According to GGA-PBEsol, an isolated Fe adatom at a close-packed step edge of Ta(110) has an energy at the step's foot relative to the terrace of -0.737 eV.